[HSE06 on r²SCAN+rVV10 geometries] antiparallel SnS2 homobilayer with the stacking sequence AbC AcB, under a normal load of 8 GPa, stacking sequence read from the bottom, uppercase = anion (remark: not checked against measurements): difference in mean electrostatic potential at the atomic sites (upper layer minus lower) = 68.9 mV
[HSE06 on r²SCAN+rVV10 geometries] antiparallel HfS2 homobilayer with the stacking sequence AbC AcB, biaxial strain ε = -4%, site order: bottom to top, uppercase = anion (remark: not checked against measurements): difference in mean electrostatic potential at the atomic sites (upper layer minus lower) = 43.9 mV
[HSE06 on r²SCAN+rVV10 geometries] antiparallel ZrSe2 homobilayer with the stacking sequence AbC AcB, under a normal load of 4 GPa, stacking sequence read from the bottom, uppercase = anion (remark: not checked against measurements): difference in mean electrostatic potential at the atomic sites (upper layer minus lower) = 54.4 mV
[rev-vdW-DF2 with spin-orbit coupling] two-quintuple-layer α-In2Se3 slab with stacking sequence AcBbA-BcCaB and both tetrahedral sides adjoining the van der Waals gap, biaxial strain ε = +4%, site order: bottom to top, uppercase = anion (remark: not checked against measurements): difference in mean electrostatic potential at the atomic sites (upper layer minus lower) = 18.1 mV